Computed values

FeP in I41md; DFT-PBEsol; wavenumber of the lowest-lying optical phonon at the Brillouin zone centre (negative if imaginary) 148.7 cm⁻¹
CaHfN2 in I-42d; LAK (remark: doubtful: it includes the strain energy of another functional's geometry); ΔE_f -1.64 eV atom⁻¹
HgGa4Sb4Te in R3m, -1% uniaxial strain along [11-20]; DFT-HSE06; calculated smallest valence-to-conduction band gap at the same k-point 0.473 eV; strain energy E_s 0.753 meV atom⁻¹; uniaxial stress σ (positive in tension) -0.807 GPa
Au5In in P-62m; r2SCAN+SOC; ΔE_f -0.10 eV atom⁻¹
Lu2ScSn3O6 in C2/m; SevenNet-l3i5 (machine-learned potential); ΔE_f -2.51 eV atom⁻¹
Ca3SeC3 in P-6m2; DFT-PBEsol; bulk modulus 64 GPa
HfCuSiP in P4/nmm; PET-OMAD-S (machine-learned potential); polycrystalline shear modulus in the Voigt-Reuss-Hill approximation 85.05 GPa; E_VRH 213.5 GPa; stiffness matrix element C11 265.3 GPa; stiffness matrix element C12 108.7 GPa; stiffness matrix element C13 90.32 GPa; stiffness matrix element C33 210.8 GPa
Nb2Re3 in C2/m; DFT-PBEsol; mean atomic volume 15.6 Å^3/atom